{"formula": "Cs4LiAg3Te2S2", "sg": "P2", "xc": "r2SCAN with spin-orbit coupling", "r²SCAN band gap including spin–orbit coupling [eV]": 1.55}